DFT results

At the r2SCAN level, Ca2Rh5Ge4 (Fmmm) shows a ρλ product along the least favorable axis of 46.5 ×10⁻¹⁶ Ω m².
At the r2SCAN level, LaNiSi3 (Cmmm) shows a ρλ product along the least favorable axis of 52.9 ×10⁻¹⁶ Ω m².
At the r2SCAN level, tetragonal Sr2Au3Ga4Sb (P-4m2) shows a ρλ product along the least favorable axis of 47.8 ×10⁻¹⁶ Ω m².
According to r2SCAN+rVV10, La7SiBi2N2 (I4/mmm) has a ρλ product along the least favorable axis of 80.2 ×10⁻¹⁶ Ω m².
According to r2SCAN, tetragonal HfPdAg (I4mm) has a ρλ product along the least favorable axis of 19.1 ×10⁻¹⁶ Ω m².
At the r2SCAN level, tetragonal La4Y5 (I4/mmm) shows a ρλ product along the least favorable axis of 28.4 ×10⁻¹⁶ Ω m² and a degree of transport spin polarisation of 9 %.
At the r2SCAN level, rhombohedral ScZr2Co9 (R-3m) shows a ρλ product along the least favorable axis of 18.5 ×10⁻¹⁶ Ω m² and a degree of transport spin polarisation of 57 %.
According to r2SCAN, trigonal Ba3Rh2HfO9 (P-3m1) has a ρλ product along the least favorable axis of 37.4 ×10⁻¹⁶ Ω m² and a degree of transport spin polarisation of -100 %.
At the r2SCAN level, HfZrAs2Se2 (Imm2) shows a ρλ product along the least favorable axis of 286 ×10⁻¹⁶ Ω m².
At the r2SCAN level, hexagonal ordered Mg2RuGe0.5Si0.5 (P-6m2) shows a ρλ product along the least favorable axis of 17.6 ×10⁻¹⁶ Ω m².
At the r2SCAN level, monoclinic Y2Ag2In3 (C2/m) shows a ρλ product along the least favorable axis of 27.3 ×10⁻¹⁶ Ω m².
According to r2SCAN, YMgIr2Ga2 (P-3m1) has a ρλ product along the least favorable axis of 69.8 ×10⁻¹⁶ Ω m².
At the r2SCAN level, La8NiAu2 (C2/m) shows a ρλ product along the least favorable axis of 30.4 ×10⁻¹⁶ Ω m².
At the r2SCAN+rVV10 level, tetragonal Sc4SnTe3 (I4/mmm) shows a ρλ product along the least favorable axis of 21.8 ×10⁻¹⁶ Ω m².
At the r2SCAN level, rhombohedral SrAl3Ge3 (R-3) shows a ρλ product along the least favorable axis of 67.6 ×10⁻¹⁶ Ω m².
According to r2SCAN, hexagonal BaPd2In (P63/mmc) has a ρλ product along the least favorable axis of 42.2 ×10⁻¹⁶ Ω m².
According to r2SCAN, hexagonal Ca3AgAl3Sn2 (P-62m) has a ρλ product along the least favorable axis of 37.2 ×10⁻¹⁶ Ω m².
According to r2SCAN, rhombohedral Sr3Au8Bi (R3m) has a ρλ product along the least favorable axis of 70.2 ×10⁻¹⁶ Ω m².
According to r2SCAN, tetragonal Sc5Pd4Cu (P4/mmm) has a ρλ product along the least favorable axis of 13.6 ×10⁻¹⁶ Ω m².
According to r2SCAN, orthorhombic ordered Zr0.5Ti0.5Si2 (Amm2) has a ρλ product along the least favorable axis of 57.3 ×10⁻¹⁶ Ω m².
At the r2SCAN level, orthorhombic ordered CaIn1.5Ga0.5 (Pmm2) shows a ρλ product along the least favorable axis of 18.9 ×10⁻¹⁶ Ω m².
According to r2SCAN, trigonal CaMgCu2Ge2 (P-3m1) has a ρλ product along the least favorable axis of 17.2 ×10⁻¹⁶ Ω m².
At the r2SCAN level, La5Rh2Ag2 (Cmce) shows a ρλ product along the least favorable axis of 29.5 ×10⁻¹⁶ Ω m².
According to r2SCAN+rVV10, rhombohedral Ba2PdGa (R3m) has a ρλ product along the least favorable axis of 52.0 ×10⁻¹⁶ Ω m² and a degree of transport spin polarisation of -32 %.